DFT results

[r²SCAN] Hf2SiN4 (P-3m1), at the lattice parameters of Hf2CN4: density of states within about 0.2 eV of the Fermi level = 0.084 states/eV per atom
[r²SCAN] LaCuSi (P6_3/mmc), uniaxial [11-20] strain of -3%: density of states within about 0.2 eV of the Fermi level = 0.535 states/eV per atom, energy relative to the unstrained cell = 8.477 meV/atom, uniaxial stress, positive in tension = -3.672 GPa
[HSE] Ca2Rh3Mg (R-3m): density of states within about 0.2 eV of the Fermi level = 0.353 states/eV per atom, shear modulus (Hill average) = 36.25 GPa, Young's modulus (Hill average) = 96.61 GPa, elastic constant C11 = 163.4 GPa, elastic constant C12 = 75.65 GPa, elastic constant C13 = 56.80 GPa
[GGA-PBEsol] Ti4IrAu (P4/mmm), at the lattice parameters of Ti4IrCu: density of states within about 0.2 eV of the Fermi level = 0.490 states/eV per atom
[HSE] Sr2IrCuC (P4/mmm): density of states within about 0.2 eV of the Fermi level = 0.281 states/eV per atom
[HSE] Mg6ZnSi (Pm-3) (remark: doubtful): density of states within about 0.2 eV of the Fermi level = 0.203 states/eV per atom
[HISS] In2GeO (I-42d): density of states within about 0.2 eV of the Fermi level = 0.060 states/eV per atom
[r²SCAN] InGeTe2 (R-3m), uniaxial [1-100] strain of -0.5%: density of states within about 0.2 eV of the Fermi level = 0.384 states/eV per atom, mean Fermi velocity = 7.657 10⁵ m/s, energy relative to the unstrained cell = 0.096 meV/atom, uniaxial stress, positive in tension = -0.264 GPa